Calculated properties

| formula | symmetry | theory | result |
|---|---|---|---|
| Sc4CoRh3 | P4/mmm | DFT (r2SCAN) | logarithmic derivative of the magnetic moment with respect to volume 2.77; bulk modulus B 134 GPa |
| tetragonal LiIn$_5$Se$_8$ | P$\bar{4}$2m, No. 111 | r2SCAN+rVV10 | EFG V$_{zz}$ (Li) -0.026 ×10²¹ V/m²; electric field gradient asymmetry η at the lithium nucleus 0.00; magnitude of the Li quadrupole coupling constant 0.025 MHz; highest NQR transition frequency for Li 0.013 MHz |
| rhombohedral CaMnIn$_4$Se$_8$ | R3m, No. 160 | r2SCAN+rVV10 | stiffness coefficient c$_{11}$ 83.0 GPa; stiffness coefficient c$_{12}$ 51.5 GPa; stiffness coefficient c$_{13}$ 43.2 GPa; stiffness coefficient c$_{33}$ 74.9 GPa; stiffness coefficient c$_{44}$ 10.5 GPa; stiffness coefficient c$_{14}$ 8.8 GPa |
| rhombohedral Cs$_2$Rb$_2$CdAs$_2$ | R$\bar{3}$m, No. 166 | DFT (r2SCAN) | E$_g$ (r2SCAN, no SOC) 0.87 eV |
| monoclinic Bi$_3$IrS$_6$ | P2$_1$/m, No. 11 | hybrid DFT (HSE06) | calculated band gap E$_g$ 1.39 eV |
| trigonal TmAgP$_2$Se$_6$ | P$\bar{3}$1c, No. 163 | r2SCAN+rVV10 | average QTAIM atomic volume of Ag 20.2 Å3; average QTAIM atomic volume of Tm 15.2 Å3; average QTAIM atomic volume of P 14.8 Å3; average QTAIM atomic volume of Se 30.9 Å3 |
| Ca3Cu2Zn4 | C2/m | DFT (r2SCAN) | d$_{NN}$(Cu–Zn) 2.45 Å; d$_{NN}$(Ca–Cu) 3.04 Å; d$_{NN}$(Ca–Zn) 3.04 Å |
| tetragonal Ru$_3$AlGe$_2$ | P4/mmm, No. 123 | DFT (r2SCAN) | real part of the dielectric constant at a wavelength of 633 nm 9.9; imaginary part of the relative permittivity at 633 nm 9.6 |
| AmI2 | P21/c | r2SCAN+rVV10 | formation energy -1.62 eV/atom |
| tetragonal MnCoGa$_2$ | P4/mmm, No. 123 | DFT (r2SCAN) | d$_{NN}$(Co–Ga) 2.62 Å; d$_{NN}$(Mn–Ga) 2.62 Å |
| orthorhombic Ag$_5$Zn$_6$Al | Immm, No. 71 | DFT (r2SCAN) | worst-axis ρ$_{0λ}$ 11.4 ×10⁻¹⁶ Ω m² |
| triclinic C$_{11}$H$_{12}$AgBrN$_2$ | P$\bar{1}$, No. 2 | r2SCAN+rVV10 | mean atomic volume 10.0 Å³/atom |